{"formula": "an extra N atom in amorphous Ta36Si14N50", "case": "mean over cells, without zero-point energy", "xc": "r2SCAN", "remark": "not checked against measurements; the glass itself settled at a site, which makes this unsure; a cell of the glass isn't fully settled; a learned potential made the glass", "E_sol (most stable site, per atom, vs. N2 gas) [eV]": -1.80}
{"formula": "wurtzite zinc(II) oxide", "sg": "P63mc", "case": "point defect N_i, charge-state-specific ground-state geometry", "xc": "DD-r2SCAN", "remark": "not checked against measurements", "P_min (q = 0), lowest principal value of the elastic dipole tensor P_ij (P > 0 for expansion) [eV]": 10.3, "intermediate eigenvalue of the elastic dipole tensor in charge state 0 (positive for lattice expansion) [eV]": 10.5, "highest principal component of the elastic dipole tensor, P_max (charge state 0, positive for expansion of the host) [eV]": 13.5}